{"compound": "clean ruthenium (0001) surface", "system": "tricarbonyl(trimethylenemethane)ruthenium adsorbed on a full inhibitor layer of p-toluidine (bound by toluidine → C7H8N* + ½ H2; 1.9 per nm²), A = 1.57 nm², P = 10 Pa", "method": "transition-state theory on r²SCAN+rVV10", "remark": "not checked against measurements; it binds more strongly between the inhibitors; rates may be too high at low temperature; with estimated vibrations", "log10 of the equilibrium fractional coverage by the intact molecule, ignoring reactions (250 °C)": -8.7}
{"compound": "bare TiN(100) surface", "system": "reaction [C4H9S]* + Y(MeCp)3 → MeCp* + [C4H9S]Y(MeCp)2 (Y(MeCp)3 = tris(methylcyclopentadienyl)yttrium) at a full inhibitor layer of butanethiol (bound by BuSH → C4H9S* + ½ H2; 5.6 per nm²), less one molecule per cell,, A = 1.78 nm², P = 10 Pa", "method": "transition-state theory on rev-vdW-DF2//r²SCAN+rVV10", "remark": "not checked against measurements; from a constrained structure, not a true saddle; the reference layer relaxed to a lower form; with estimated vibrations", "log10 of the reaction probability per collision (250 °C)": -46.0}
{"compound": "clean copper (100) surface", "system": "tricarbonyl(trimethylenemethane)ruthenium adsorbed on a full inhibitor layer of (dimethylamino)trimethylsilane (bound by SiMe3(NMe2) → SiC5H14N* + ½ H2; 2.0 per nm²), A = 1.01 nm², P = 10 Pa", "method": "transition-state theory on r²SCAN+rVV10", "remark": "not checked against measurements; with estimated vibrations", "log10 of the equilibrium fractional coverage by the intact molecule, ignoring reactions (250 °C)": -8.9}
{"compound": "a-HfO₂ (6.7 OH/nm²)", "system": "reaction Hf(NO3)4 → Hf(NO3)3* + NO3* at a full inhibitor layer of aniline (bound by aniline + OH* → C6H6N* + H2O; 4.2 per nm²), less one molecule per cell,, 1.19 nm² surface unit cell", "method": "r²SCAN+rVV10", "remark": "not checked against measurements; from a constrained structure, not a true saddle; one patch of a glass that a learned potential made", "transition-state energy (relative to the separated reactants) [eV]": -0.51, "activation barrier (from the adsorbed state) [eV]": 0.31, "shift of the transition-state energy by the inhibitor (inhibited less uninhibited surface, each at its best site) [eV]": 1.77}
{"compound": "amorphous MoO3 with 4.1 OH per nm² (a model of molybdenum's native oxide)", "system": "reaction C6H11* + H2O → C6H12O + H* at a full inhibitor layer of 3-hexyne (bound by hexyne + H* → C6H11*; 2.7 per nm²), 1.46 nm² cell, gas at 10 Pa", "method": "transition-state theory on r²SCAN+rVV10", "remark": "this method missed its lab check on layers' densities and losses; a higher saddle may lie on the way; an unconfirmed saddle; one patch of a glass that a learned potential made; the loss may only thin the layer; with estimated vibrations", "log10 of the net rate per site in s⁻¹, ignoring competing reactions (150 °C)": -10.5, "log10 of the net rate per site in s⁻¹, ignoring competing reactions (250 °C)": -8.2, "log10 of the net rate per site in s⁻¹, ignoring competing reactions (350 °C)": -6.7, "log10 of the net rate per site in s⁻¹, ignoring competing reactions (450 °C)": -5.6}
{"compound": "SiO₂ (amorphous, dried, strained exposed Si, 1.4 free OH/nm²)", "system": "reaction [C4H9S]* + Ru(EtCp)2 → EtCp* + [C4H9S]Ru(EtCp) (Ru(EtCp)2 = bis(ethylcyclopentadienyl)ruthenium) at a full inhibitor layer of butanethiol (bound by BuSH → C4H9S* + H*; 0.7 per nm²), 1.45 nm² surface unit cell", "method": "HSE06-D3(BJ)//r²SCAN+rVV10", "remark": "not checked against measurements; one patch of a glass that a learned potential made; the slab has a lower form", "reaction energy (from the separated reactants to the adsorbed products) [eV]": 0.89, "reaction energy (from the separated reactants to the separated products) [eV]": 2.35}
{"compound": "clean molybdenum (110) surface", "system": "reaction Al(iBu)3 → C12H26Al* + H* (by C-H scission; Al(iBu)3 = triisobutylaluminium) at a full inhibitor layer of butanethiol (bound by BuSH → C4H9S* + ½ H2; 5.9 per nm²), less one molecule per cell,, 1.54 nm² surface unit cell", "method": "r²SCAN+rVV10", "remark": "an unconfirmed saddle", "reacting C-H distance at the transition state [Å]": 1.62, "reacting H-Mo distance at the transition state [Å]": 2.13, "reacting C-Mo distance at the transition state [Å]": 2.49}
{"compound": "amorphous Si₃N₄, surface groups: 4.3 NH₂/nm² + 4.3 NH/nm²", "system": "tricarbonyl(trimethylenemethane)ruthenium adsorbed on a full inhibitor layer of 1,2-ethanedithiol (bound by ethanedithiol + NH2* → C2H5S2* + NH3; 3.4 per nm²), A = 1.16 nm², P = 10 Pa", "method": "transition-state theory on r²SCAN+rVV10", "remark": "not checked against measurements; one patch of a glass that a learned potential made; the reference layer relaxed to a lower form; the slab has a lower form; with estimated vibrations", "log10 of the equilibrium fractional coverage by the intact molecule, ignoring reactions (250 °C)": -9.4}
{"compound": "bare Pt(111) surface relative to amorphous SiO₂ with 4.1 OH nm⁻²", "system": "initial uptake of methoxo(methyl)bis(methylcyclopentadienyl)hafnium with no inhibitor, precursor pressure of 10 Pa", "method": "transition-state theory on optB88-vdW//r²SCAN+rVV10 (no better than guessing on published processes)", "remark": "r2SCAN+rVV10 missed its lab check on sticking probabilities; first steps on ideal surfaces, not a film's selectivity; one patch of a glass that a learned potential made; the reference surface relaxed to a lower form; the slab has a lower form; this approach missed its lab check on selectivity; uptake on Pt(111) may be too high", "log10 of the uptake rate on Pt(111) over that on SiO2 (150 °C)": 0.0, "log10 of the uptake rate on Pt(111) over that on SiO2 (250 °C)": 0.0, "log10 of the uptake rate on Pt(111) over that on SiO2 (350 °C)": 0.1}
{"compound": "clean tungsten (110) surface", "system": "reaction Hf(MeCp)2Me(OMe) → Hf(MeCp)2(OMe)* + Me* (Hf(MeCp)2Me(OMe) = methoxo(methyl)bis(methylcyclopentadienyl)hafnium) at a full inhibitor layer of aniline (bound by aniline → C6H6N* + ½ H2; 2.7 per nm²), A = 1.48 nm², P = 10 Pa", "method": "transition-state theory on optB88-vdW//r²SCAN+rVV10", "remark": "not checked against measurements; a product has no bond to the surface, and might desorb; from a constrained structure, not a true saddle; its electronic state is in doubt; the product can fall back, so it assumes a further step that takes 1 s; with estimated vibrations", "log10 of the net rate per site in s⁻¹, ignoring competing reactions (150 °C)": -38.2, "log10 of the net rate per site in s⁻¹, ignoring competing reactions (250 °C)": -34.2, "log10 of the net rate per site in s⁻¹, ignoring competing reactions (350 °C)": -31.5}
{"compound": "clean TiSi₂(001) with the C54 structure", "system": "reaction C2H3O2* + H2O → AcOH + OH* at a full inhibitor layer of acetic acid (bound by AcOH → C2H3O2* + H*; 3.2 per nm²), A = 1.57 nm², P = 10 Pa", "method": "transition-state theory on r²SCAN+rVV10", "remark": "this method missed its lab check on layers' densities and losses; includes a rearrangement of the surface; the loss may only thin the layer; the slab has a lower form", "log10 of the net rate per site in s⁻¹, ignoring competing reactions (150 °C)": -6.6, "log10 of the net rate per site in s⁻¹, ignoring competing reactions (250 °C)": -4.3, "log10 of the net rate per site in s⁻¹, ignoring competing reactions (350 °C)": -2.8, "log10 of the net rate per site in s⁻¹, ignoring competing reactions (450 °C)": -1.7}
{"compound": "a-Al₂O₃ (7.2 OH/nm²)", "system": "(cyclopentadienyl)indium adsorbed on a full inhibitor layer of aniline (bound by aniline + OH* → C6H6N* + H2O; 4.5 per nm²), 1.11 nm² surface unit cell", "method": "r²SCAN+rVV10", "remark": "one patch of a glass that a learned potential made; the slab has a lower form", "shortest distance from the molecule's H to an inhibitor's C [Å]": 2.69, "height of the precursor's In above the undisturbed layer's top heavy atom [Å]": 3.7, "net Bader charge of the adsorbed molecule [e]": 0.01}
{"compound": "hexagonal La₂O₃(0001) surface with a hydroxyl density of 10.0 OH/nm²", "system": "bis(ethylcyclopentadienyl)ruthenium adsorbed on a full inhibitor layer of aniline (bound by aniline + OH* → C6H6N* + H2O; 3.3 per nm²), less one molecule per cell,, 1.20 nm² surface unit cell", "method": "transition-state theory on ωB97M-V//r²SCAN+rVV10", "remark": "not checked against measurements; the slab has a lower form; the surface has many forms, and lower ones may exist; with estimated vibrations", "Arrhenius activation energy of molecular desorption (250 °C) [eV]": 1.03, "log10 of the rate constant of molecular desorption in s⁻¹ (150 °C)": 5.9, "log10 of the rate constant of molecular desorption in s⁻¹ (250 °C)": 8.3, "log10 of the rate constant of molecular desorption in s⁻¹ (350 °C)": 9.9}
{"compound": "hydroxylated m-ZrO₂(1̄11) at a bridging OH density of 4.5 per nm², functionalised by O-H* + MoOCl₄ → O-MoOCl₃* + HCl", "system": "reaction MoOCl3* + H2 → MoHCl3(OH)*, A = 1.33 nm², P = 10 Pa", "method": "transition-state theory on r²SCAN+rVV10", "remark": "not checked against measurements; the product can fall back, so it assumes a further step that takes 1 s; with estimated vibrations", "log10 of the net rate per site in s⁻¹, ignoring competing reactions (150 °C)": -20.5, "log10 of the net rate per site in s⁻¹, ignoring competing reactions (250 °C)": -18.7, "log10 of the net rate per site in s⁻¹, ignoring competing reactions (350 °C)": -17.6, "log10 of the net rate per site in s⁻¹, ignoring competing reactions (450 °C)": -16.8}